α-cristobalite SiO2(101) surface with 4.9 single silanol groups/nm², reaction Y-O-H* + InMe3 → Y-O-InMe2* + CH4 (next cycle's ligand exchange; following O-H* + YCp3 → O-Y(C5H5)2* + CpH and then O-Y(C5H5)2* + H2O → O-Y(C5H5)(OH)* + CpH and then O-Y(C5H5)(OH)* + H2O → O-Y(OH)2* + CpH; the grafted Y is bonded to three O and one OH of the surface), 1.63 nm² cell
functional: RPBE//r²SCAN+rVV10
remark: r2SCAN+rVV10 missed its lab check on barriers; a surface group had already gained or lost an atom, unlike in the equation; the reference surface relaxed to a lower form; the starting fragment isn't quite the equation's
ΔE‡ relative to the adsorbed reactants: 1.12 eV
barrier height measured from the separated reactants: 1.03 eV
Ea,rev (from adsorbed products): 1.32 eV